compound & case & method & remark & core-level Ga 2p3/2 binding energy (from the vacuum level of the adsorbate-free surface, calibrated to one measured line) [eV] \\
\hline
am-InGaZnO₄ with a surface OH concentration of 6.9 per nm² & surface Ga atom (bonded to 3 O, and to Br of the adsorbate; 1.1 Å below the adsorbate-free surface's top heavy atom) beside reacted HBr (split into Br (on Ga) and H (on O)), adsorbed at a surface density of 0.86 × 10¹⁴ per cm² & PBEsol ΔSCF on r²SCAN+rVV10 geometries & its lab check passed, but had no case like this; one small patch, and a learned potential made the glass; the surface is metastable, as it has a lower form; its calibration, in a metal, may not carry over; other products may be lower & 1122.22 \\